Task: estimate the r²SCAN result for RhCoHf$_{2}$Sb$_{2}$ (space group Pm).
Answer: hole mass (along b) 0.49 m_e, hole mass (at 4° from a) 0.65 m_e and hole mass (at 4° from the normal to the ab plane) 4.0 m_e

Q: What does r2SCAN+rVV10 give for Ag$_{2}$TeS (space group P1)?
A: The hole mass (at 15° from [11−1]) is 0.76 m_e, the hole mass (at 16° from [1−11]) is 0.91 m_e and the hole mass (at 12° from [011]) is 3.2 m_e.

Task: estimate the r²SCAN result for Ti$_{3}$HfAs$_{4}$ (space group P3m1).
Answer: reflectance (450 nm) 42 %, reflectance (550 nm) 45 %, reflectance (633 nm) 48 % and reflectance (650 nm) 48 %

Task: estimate the r2SCAN+rVV10 result for C8H5Br2NO4 (space group P21/c).
Answer: nearest neighbours (C–H) 1.08 Å, nearest neighbours (C–O) 1.21 Å, nearest neighbours (O–N) 1.23 Å, nearest neighbours (C–C) 1.38 Å and nearest neighbours (C–Br) 1.88 Å

Q: What does r²SCAN give for Ba3Pd4As4 (space group Pmmm)?
A: The electrons per atom (filled shells, Ba 5p) is 6.0, the band centre from the Fermi level (filled shells, Ba 5p) is -13.30 eV, the electrons per atom (filled shells, Pd 4d) is 9.4, the band centre from the Fermi level (filled shells, Pd 4d) is -2.80 eV, the electrons per atom (filled shells, As 4s) is 1.7 and the band centre from the Fermi level (filled shells, As 4s) is -10.92 eV.

Task: estimate the r²SCAN result for SmFe2Ge2 (space group I4/mmm).
Answer: mean Bader basin volume (Sm) 18.1 Å³, mean Bader basin volume (Fe) 13.8 Å³ and mean Bader basin volume (Ge) 20.1 Å³

Q: What does r2SCAN+rVV10 give for triclinic C9H13EuN4O9 (space group P-1)?
A: The states at the Fermi level per eV per atom of its element (Eu 5d) is 0.009, the states at the Fermi level per eV per atom of its element (Eu 4f) is 3.33, the states at the Fermi level per eV per atom of its element (C 2p) is 0.14, the states at the Fermi level per eV per atom of its element (O 2p) is 0.039, the states at the Fermi level per eV per atom of its element (N 2p) is 0.13 and the states at the Fermi level per eV per atom of its element (H 1s) is 0.00.

Q: What does r²SCAN give for VW2Mn5B2 (space group P4/mbm)?
A: The formation energy is -0.2 eV per atom.

Task: estimate the r²SCAN result for Ba3(BO3)P (space group P63/mmc).
Answer: bulk modulus 49 GPa

Task: estimate the r²SCAN result for NaZn13-type Cu$_{13}$Ba.
Answer: mean Bader charge (Ba) 1.27 e and mean Bader charge (Cu) -0.10 e

Task: estimate the r²SCAN result for Ni$_{4}$Nb$_{9}$Ge (space group I4/mcm).
Answer: volume 16 Å³ per atom

Task: estimate the r²SCAN result for the Mössbauer signal from 99Ru nuclei in ZnRuW (space group P4/nmm).
Answer: isomer shift against Ru metal (Ru) -0.23 mm/s, quadrupole coupling (Ru) -0.66 mm/s, field gradient Vzz (Ru) -8.54 ×10²¹ V/m² and field gradient's asymmetry (Ru) 0.00

Q: What does r²SCAN give for tetragonal Ru2TbGe2 (space group No. 139)?
A: The permittivity at 633 nm (ε1) is 5.1 and the permittivity at 633 nm (ε2) is 16.

Task: estimate the r²SCAN result for Mo$_{15}$Sn$_{2}$S$_{19}$ (space group P6$_{3}$/m).
Answer: magnetisation 0.026 T and spin polarisation at Fermi level 8 %

Q: What does r²SCAN give for AlPd$_{2}$La$_{2}$ (space group P4/mbm)?
A: The interband ε2 (0.5 eV) is 68, the interband ε2 (0.75 eV) is 60, the interband ε2 (1 eV) is 31, the interband ε2 (1.25 eV) is 25, the interband ε2 (1.5 eV) is 20 and the interband ε2 (2 eV) is 17.

Q: What does r²SCAN give for Al$_{14}$Co$_{3}$Y$_{2}$ (space group P6$_{3}$/mmc)?
A: The absorption of a small sphere in water (400 to 700 nm) is 11 μm²/μm³ and the absorption of a small sphere in water (700 to 1350 nm) is 3.4 μm²/μm³.

Q: What does r²SCAN give for InAu$_{6}$Li (space group P$\bar{6}$m2)?
A: The states at Fermi level with spin-orbit coupling is 0.27 per eV per atom.

Task: estimate the r2SCAN+rVV10 result for Te$_{2}$O$_{3}$F$_{3}$ (space group R$\bar{3}$).
Answer: electrons per atom (filled shells, F 2p) 5.6 and band centre from the valence band top (filled shells, F 2p) -3.35 eV

Task: estimate the r²SCAN result for CrLi$_{3}$H$_{6}$ (space group R$\bar{3}$c).
Answer: energy above hull 23 meV/atom, cohesive energy 2.53 eV/atom and density 1.46 g/cm³

Task: estimate the r2SCAN+rVV10 result for CoAt$_{2}$ (space group I$\bar{4}$2d).
Answer: distance to the next valence band of its spin 0.03 eV

Q: What does r²SCAN give for Ca6CrN5 (space group P63/mcm)?
A: The computed band gap is 0.8 eV.

Task: estimate the HSE result for KClF (space group I4/mmm).
Answer: computed band gap 4.4 eV

Task: estimate the r2SCAN shifted to the HSE06 gap result for CaGeS$_{2}$ (space group Pmn2$_{1}$).
Answer: refractive index at 589 nm (along a) 3.89, refractive index at 589 nm (along b) 3.12 and refractive index at 589 nm (along c) 3.11

Q: What does r²SCAN give for Ni$_{3}$TaTi (space group C2/m)?
A: The plasma frequency is 2.74 eV, the rms Fermi velocity is 2.62 ×10⁵ m/s, the resistivity times mean free path is 20.1 ×10⁻¹⁶ Ω m², the lowest plasma frequency is 2.40 eV, the highest plasma frequency is 2.90 eV and the resistivity times mean free path along best axis is 17.7 ×10⁻¹⁶ Ω m².